Computed values

Within r2SCAN+rVV10, a gain peak (mostly the umbrella of CH3 bonded to In) in the infrared difference spectrum (after less before, reacting groups only, field normal to the surface, 20 cm-1 line width) of the step O-SiMe3* + InMe3 → O-InMe2* + SiMe4 (earlier: SiMe3(NMe2) binds at O-H and loses NMe2 as HNMe2) on hydroxylated (101) face of α-cristobalite SiO2 with 4.9 OH nm⁻² present as single silanols (cell area 1.6 nm²) (remark: not checked against measurements; the product may have lower forms) is found to have an infrared intensity gained (per cell, as that of one line of the same height) of 1.1 km/mol.